Simulation summary

According to DFT (LDA), a (11-20)-oriented surface of SnPb2S2Te (space group P-3m1, #164) (8.5 Å film) has a valence band maximum below the vacuum level of 4.73 eV.
At the DFT-HSE06 level, Gd on the Ti site (GdTi) (6-fold site) in Ti3C2Si MAX phase (1 in 24) shows a D(E) averaged from about 0.4 eV below to about 0.4 eV above E_F of 0.251 states/eV per atom, a spin polarization around the Fermi energy of -0.14 %, a total magnetization of the cell of 7.275 μ_B and a largest on-site spin moment of 6.924 μ_B.
According to DFT-r2SCAN, a neutral vacancy on the N sublattice (VN) in MoHfN (space group P3m1, #156) (27-atom cell) has an average nearest-neighbor outward relaxation at the defect site of 0.094 Å and a largest displacement of a host atom of 0.179 Å.
According to MACE-MPA-0 (machine-learned potential), Ag5NiIr (space group Cm, #8) has a VRH shear modulus G of 37.66 GPa, a modulus of elasticity (Hill average) of 101.9 GPa, a highest zone-center phonon frequency of the computed cell of 171.3 cm⁻¹, a Hill-averaged Poisson ratio of 0.353, a longitudinal sound velocity v_l (polycrystalline) of 3.799 km/s and an aggregate shear-wave velocity V_S of 1.810 km/s.
At the SCAN+rVV10 level, a (11-20)-oriented surface of Al3Ga2PAs4 (space group R3m, #160) (4.0 Å film) shows a theoretical electronic band gap of 2.10 eV.
According to HSEsol, Se on the O site (SeO) (site 1 of 3) in a sheet of arsenic dioxide (1 in 16) has a theoretical widest DOS gap near the Fermi level E_F of 4.502 eV and a theoretical E_gap (HOMO-LUMO) of 4.502 eV.
At the DFT-r2SCAN level, I substituting for Se (site 3 of 3) in NbMo3S2Se6 (space group P-6m2) (1 in 18) shows a D(E) averaged from about 0.4 eV below to about 0.4 eV above E_F of 0.339 states/eV per atom.
At the PBEsol+DMFT level, CoIr (space group R-3m, #166) shows a maximum long-time d-shell magnetic moment in the paramagnetic phase of 0.792 μ_B, an instantaneous d-shell moment (maximum over sites) of 1.642 μ_B and a m*/m_band of 1.962.
At the MACE-MPA-0 (machine-learned potential) level, a neutral Nb vacancy in NbCuSe2 (space group P63mc) (32-atom cell, from the pure elements) shows a defect formation energy of 2.41 eV.
At the DFT-PBEsol level, a (0 1 0)-oriented surface of CsGeTaS5 (space group P-1, #2) (13.2 Å film) shows a valence band maximum below the vacuum level of 5.15 eV.
According to DFT-PBEsol, BeMg5S3Te3 (space group Cm, #8) has a harmonic mean of the directional hole effective masses of 0.625 m0 and a median ħω of optical transitions of 5.418 eV.
According to DFT-r2SCAN, a slab cut parallel to the (100) plane of Rh2YB2C (about 8 Å thick) has a D(E) averaged from about 0.2 eV below to about 0.2 eV above E_F of 0.298 states/eV per atom.